Calculated properties

DFT-PBEsol gives the band of the antisymmetric deformation of CH3 bonded to Ga (4 modes per cell) at the reacting site after the step O-SiMe3* + GaMe3 → O-GaMe2* + SiMe4 (earlier: SiMe3(NMe2) binds at O-H and loses NMe2 as HNMe2) on α-cristobalite SiO2(101) with a single-silanol density of 4.9 nm⁻² (1.6 nm² cell) (remark: such values missed their lab check in r2SCAN+rVV10; the product may have lower forms) an intensity-weighted band centre (harmonic) of 1382 cm^-1.